DFT results

[PET-OMat-S+D3(BJ) (machine-learned potential)] Al2SeS (space group P-6m2), +0.8% biaxial strain in the (0001) plane: E(ε) − E(0) = 1.123 meV per atom, mean in-plane stress (negative in compression) = 0.964 GPa